Simulation summary

[PET-MAD-S 1.6 (machine-learned potential)] PbHgSTe in R3m, neutral missing sulfur atom, 32-atom supercell, elemental reference states: formation energy E_f = 0.7 eV
[r2SCAN+D3(BJ)] Nb3CN2 (11-20) surface in P-6m2, 6.0 Å thick film: computed bandgap = 0.0 eV
[PBE+D3(BJ)] TiMoS4 in P-6m2: mean density of states in a window of roughly ±0.4 eV centred on EF = 0.213 states/eV per atom
[PBEsol] SnSi2Ge3 in Imm2, (010) surface, 12.1 Å film, hydrogen-capped: γ (relative to bulk and molecular H2) = 0.273 J/m2
[PET-MAD-S 1.6 (machine-learned potential)] hafnium titanate in I-4m2: mean atomic volume = 13 Å3/atom
[PBE] rutile TiO2 in P42/mnm, (001) surface, 4.5 Å film: mean nearest-neighbour (NN) spacing = 1.877 Å, distance between the top and bottom atomic planes of the slab = 2.880 Å, closest atom–atom distance = 1.859 Å
[PBEsol+D3] LiAg in I41/amd, (001) surface, 6.0 Å film (remark: doubtful: it includes the strain energy of another functional's geometry): surface energy σ = 1.1 J/m2
[PW91] hafnium zirconate in P-4m2, neutral missing hafnium atom, cell size N_atoms = 24: net spin magnetization integrated over the cell = 4 μB, highest spin magnetic moment among all atomic sites = 0.752 μB